CoAl31Bi16P16 in C2; r2SCAN+rVV10 (remark: the magnetic order is undecided); net magnetic moment 0.0 μB per atom
LuAM (LuAM); hybrid DFT (HSE06); net magnetic moment 0.0 μB per atom